Simulation summary

| crystal | symmetry | system | method | remark | mean electron effective mass [electron masses] |
|---|---|---|---|---|---|
| ordered MoS<sub>0.5</sub>Se<sub>1.5</sub> | Imm2, #44 | +2% biaxial strain in the (010) plane, other dimensions held | r2SCAN+D3(BJ) | - | 0.61 |
| GaB<sub>3</sub>N<sub>2</sub>P<sub>2</sub> | P3m1, #156 | - | DFT (LDA) | - | 0.40 |
| ordered W<sub>0.5</sub>Mo<sub>0.5</sub>Se<sub>2</sub> | P-6m2, #187 | +2.4% biaxial strain in the (0001) plane | rev-vdW-DF2 | - | 0.75 |
| SiGe<sub>2</sub>N<sub>4</sub> | P2<sub>1</sub>/m, #11 | - | DFT-PBE | - | 0.33 |
| Zn<sub>2</sub>CdHgTe<sub>4</sub> | P-42m, #111 | - | DFT-PBE | - | 0.03 |
| GaAl<sub>2</sub>B<sub>2</sub>As<sub>5</sub> | Imm2, #44 | - | DFT (r2SCAN) | - | 0.35 |
| HfZr2TiO8 | I-42m | -1.6% uniaxial strain along [001] | DFT-PBE | - | 2.90 |
| Ti2SiGeN4O2 | P1 | +1% biaxial strain in the (001) plane | DFT-PBEsol | doubtful | 2.76 |
| tetragonal Ruddlesden-Popper Sr<sub>3</sub>Hf<sub>2</sub>O<sub>7</sub> | I4/mmm, #139 | - | DFT-PBEsol | - | 0.49 |
| Mo<sub>4</sub>SSe<sub>5</sub>Te<sub>2</sub> | Pm, #6 | -2.25% uniaxial strain along [010] | PBE+D3(BJ) | - | 0.54 |
| SnGeSeTe | Pm, #6 | +5.4% shear strain between [100] and [010] | r2SCAN+rVV10 | - | 0.26 |
| zircon-type ZrSiO<sub>4</sub> | - | - | DFT-PBEsol | doubtful | 2.65 |
| Ag3PS4 | Pmn21 | - | DFT-PBEsol | - | 0.20 |
| NaH2N | I-4 | at 2 GPa | DFT-PBEsol | - | 0.45 |
| Zn6S5Se | P3m1 | - | PBEsol+D3 | - | 0.15 |
| Ga<sub>4</sub>B<sub>3</sub>P<sub>7</sub> | Cm, #8 | +3% uniaxial strain along [001] | DFT-PBE | - | 0.33 |